Calculated properties

Within SevenNet-0 (machine-learned potential), TaNi2Au [Fmmm] is found to have a bulk modulus of 234 GPa.
Within DFT-PBEsol, LaPSe [Pnma] is found to have a bulk modulus of 79 GPa.
Mg2Hg3Zn2Te7 [Cm] was studied in PET-OMAD-S (machine-learned potential), where its bulk modulus equals 40 GPa.
Within PET-MAD-S 1.6 (machine-learned potential), Y2Zn6Ge3 [P-62m] is found to have a bulk modulus of 86 GPa.
RuCo3Cu4Au [Imm2] was studied in PET-OMat-S (machine-learned potential), where its bulk modulus equals 168 GPa.
C8N4H24BrCl [P2_1] was studied in DFT-PBEsol, where its bulk modulus equals 10 GPa.
Ba3RaTe4 [Pm-3m] was studied in DFT-HSE06, where its bulk modulus equals 30 GPa.
Within DFT-r2SCAN, W6PdIr [Pm-3] is found to have a bulk modulus of 314 GPa.
MnRh3Pt [P2_1/m] was studied in DFT-r2SCAN (remark: not the ground state), where its bulk modulus equals 221 GPa.
Ti6MoCo5 [Cmmm] was studied in MACE-MPA-0 (machine-learned potential), where its bulk modulus equals 175 GPa.
Within DFT-PBEsol, Li5CuO4 [P-1] is found to have a bulk modulus of 79 GPa.
Ti3Pt [Pm-3n] was studied in MACE-MPA-0 (machine-learned potential), where its bulk modulus equals 187 GPa.
HfSbTe [Immm] was studied in SevenNet-0 (machine-learned potential) (remark: doubtful: it relaxed to a cell whose proportions differ from the given one's by over 8%), where its bulk modulus equals 69 GPa.
Within PET-OMat-S (machine-learned potential), La2Sc2BiSb [I4mm] is found to have a bulk modulus of 58 GPa.
MgPt4NiPd3 [Fmm2] was studied in EAM (force field), where its bulk modulus equals 198 GPa.
Within DFT-PBEsol, V3Ru3Ga2 [R3m] is found to have a bulk modulus of 242 GPa.
Within DFT-PBEsol, La3UAs4 [Pm-3m] is found to have a bulk modulus of 75 GPa.
Within PET-MAD-S 1.6+D3(BJ) (machine-learned potential), Mg2Al2S3Te2 [P-3m1] is found to have a bulk modulus of 37 GPa.
Within PET-MAD-S 1.6 (machine-learned potential), B3NPAs [Cm] is found to have a bulk modulus of 173 GPa.
Within MACE-MPA-0 (machine-learned potential), Hf2TiRu4Al [Pmmm] is found to have a bulk modulus of 211 GPa.
Within DFT-PBEsol, ScSbS2 [C2/c] is found to have a bulk modulus of 64 GPa.
Cs2NbCl4Br2 [I4/mmm] was studied in DFT-r2SCAN, where its bulk modulus equals 12 GPa.
Within DFT-r2SCAN, Ag5F3Br2 [C2/m] is found to have a bulk modulus of 48 GPa.
ScVO3 [R3c] was studied in PET-OMat-S (machine-learned potential), where its bulk modulus equals 186 GPa.